DFT results

zinc blende gallium(III) nitride by DD-r2SCANH → calculated band gap 3.31 eV [observed: band gap 3.3 eV (zincblende, 0 K)]
SiGe (P3m1), +4.5% biaxial strain in the (0001) plane, other dimensions held by GFN1-xTB (tight binding) → calculated band gap 0.40 eV [observed: Si0.5Ge0.5 (alloy, amorphous): optical gap 1.45 eV (film, hydrogenated a-Si,Ge:H, about 50 at.% Ge, glow discharge, Tauc plot)]
Be1 O1 Te2 Zn2 (P6_3mc) by LDA → formation energy -0.69 eV per atom
cesium gold chloride Cs4AuCl3 (Pm-3m) by r2SCAN → hole mass (harmonic mean over directions) 0.580 m_e, highest zone-centre vibration of the computed cell 99.33 cm⁻¹
ordered Mg1.5Zn0.5Au (Cmmm) by r2SCAN → volume 17.4 Å³ per atom
lithium thallium zirconium fluoride LiTlZrF6 (P312), (0001) plane strained biaxially by +3%, remaining dimensions unchanged by r2SCAN (remark: without LO-TO splitting) → highest zone-center phonon frequency 564 cm⁻¹
MgGeN2 (magnesium germanium nitride) (R3m) by rev-vdW-DF2 → formation energy -0.52 eV per atom
Cd2MgZn3Te6 (P1) by r2SCAN → hole mass (harmonic mean over directions) 0.258 m_e, highest zone-centre vibration of the computed cell 261.1 cm⁻¹, energy of mixing from CdZn2Te3 and CdMg2Te3 in the Cc structure 5.831 meV/atom
Y4Au3Cd intermetallic (P4/mmm), in the unit cell of Y4Au3Zn by vdW-DF2 → density of states within about 0.2 eV of the Fermi level 0.706 states/eV per atom
ordered Ta0.5Nb0.5 (Fd-3m) by MACE-MPA-0 (machine-learned potential) (remark: without LO-TO splitting) → highest zone-center phonon frequency 189 cm⁻¹
C1 Ga1 O1 Y1 (R-3m) by PBEsol → elastic constant C13 96.38 GPa, elastic constant C33 252.1 GPa, elastic constant C44 89.10 GPa, Poisson's ratio (Hill average) 0.241, longitudinal speed of sound in a polycrystal 7.061 km/s, transverse speed of sound in a polycrystal 4.125 km/s
D019 Fe3Ga, uniaxially strained by +0.8% along [0001] by PBEsol+DMFT → largest lasting moment of a d shell in the paramagnet 1.483 μB, largest instantaneous moment of a d shell 2.194 μB, mass enhancement of the quasiparticles 3.805